According to r²SCAN+rVV10, a free-standing (110) film of 12 cation layers cut from cubic (Fm-3m) ZrO2 (bare, held to its symmetry) (remark: not checked against measurements; keeps its phase only while its symmetry is held; the k-mesh can miss a band edge) has an electron affinity (from the bulk band edge, mean of both faces) of 1.75 eV.
At the one-shot HSE06 on r²SCAN+rVV10 orbitals and geometries level, a free-standing (-111) film of 5 cation layers cut from monoclinic (P21/c) Hf0.5Zr0.5O2 (Hf and Zr in alternate planes, with 1 H2O taken up on each face per 44 Å² cell) (remark: not checked against measurements; sensitive to the arrangement of H; the k-mesh can miss a band edge) shows an electron affinity (from the bulk band edge, face with the higher vacuum level) of 2.30 eV and an electron affinity (from the bulk band edge, face with the lower vacuum level) of 1.74 eV.